First-principles data

| Compound | Space group | System | Functional | Remark | ΔEf [eV] |
|---|---|---|---|---|---|
| ZrRuPdGa | I-4m2 | neutral Ru-on-Zr antisite, 32-atom cell, from the pure elements | r2SCAN-L | doubtful: it includes the strain energy of another functional's geometry | 2.3 |
| AlFO4Se | P-1 | neutral V_F, 28-atom cell, from the pure elements | PBEsol | doubtful: the cell, or its vacuum, may be too small for this result | 5.3 |
| MgSe2Zn | Cm | neutral V_Zn (site 1 of 3), 24-atom cell, from the pure elements | AM05 | doubtful: it includes the strain energy of another functional's geometry | 3.4 |
| C5GeSi4Sn2 | P2 | neutral Sn_i, 48-atom cell, from the pure elements | MACE-MPA-0+D3(BJ) (machine-learned potential) | - | 4.7 |
| Pb8S3SeTe4 | R-3m | neutral V_Pb (next to 3 S and 3 Te), 32-atom cell, from the pure elements | PBEsol | - | 2.2 |
| Sr3Ti2AlO9 | P-3m1 | neutral O vacancy (next to 1 Al and 1 Ti), 45-atom cell, from the pure elements | SevenNet-0 (machine-learned potential) | - | -0.5 |
| Mo3SSe7Ta | P3m1 | neutral V_Mo (site 2 of 3), 36-atom cell, from the pure elements | optB88-vdW | doubtful: it includes the strain energy of another functional's geometry | 5.0 |
| AuCaCu4 | F-43m | neutral Ca_Au, 24-atom cell, from the pure elements | PET-OMAD-S (machine-learned potential) | - | 0.8 |
| Rb2Mn3Se4 | Ibam | neutral Mn vacancy (site 1 of 2), 36-atom cell, from the pure elements | optB88-vdW | not the ground state; doubtful: it includes the strain energy of another functional's geometry | 0.8 |
| Cd4S3Se | Pm | neutral Cd_i, 32-atom cell, from the pure elements | HSE06 | doubtful: it includes the strain energy of another functional's geometry | 2.5 |
| Mg4N8Ta3Ti | R-3m | neutral Ti_Mg (site 1 of 2), 32-atom cell, from the pure elements | AM05 | doubtful: it includes the strain energy of another functional's geometry | -1.3 |
| MgPb3S3Se | P1 | neutral Pb vacancy (site 1 of 3), 32-atom cell, from the pure elements | PET-MAD-S 1.6 (machine-learned potential) | - | 1.9 |